Calculated properties

| formula | space group | system | method | remark | surface energy [J/m2] |
|---|---|---|---|---|---|
| InZnCsP$_2$ | C2/m | (010)-oriented surface, t$_{film}$ = 6.2 Å | BEEF-vdW | doubtful: it includes the strain energy of another functional's geometry | 0.47 |